Simulation summary

DFT (PBEsol) gives cubic Zr-Cd-Zn compound ZrCdZn2 in F-43m, No. 216 a c44 of 26.80 GPa, an intraband plasma frequency ω_p (isotropic average) of 4.054 eV, an orientationally averaged ρλ figure of merit of 17.54 10⁻¹⁶ Ω m², a ν_VRH of 0.409, an isotropic aggregate V_P of 3.983 km s⁻¹ and a shear sound speed (polycrystalline) of 1.563 km s⁻¹.
PET-OMat-S (machine-learned potential) gives BaCa2S3 in P-3m1 a c44 of 38.47 GPa, a ν_VRH of 0.240, an isotropic aggregate V_P of 5.329 km s⁻¹, a shear sound speed (polycrystalline) of 3.118 km s⁻¹ and a Debye temperature from elastic wave velocities of 345.0 K.